Computed values

## MnS2 (space group Pm), neutral interstitial Cu, Mn-rich environment, 24 atoms per supercell
MACE-MPA-0 (machine-learned potential) results
remark: doubtful: it includes the strain energy of another functional's geometry
defect formation energy: -0.24 eV